{"compound": "TlAl2F7", "space_group": "Pmma", "method": "DFT-HSE06", "calculated energy band gap [eV]": 5.31}
{"compound": "YMg2Ag3", "space_group": "P-3m1", "method": "DFT-r2SCAN", "calculated energy band gap [eV]": 0.00}